We ran r²SCAN on Ag6SnBi (P-6m2, no. 187) and found that its real part ε1 of the complex permittivity for 633 nm light is -12 and its dielectric loss factor ε″ at 633 nm wavelength is 17.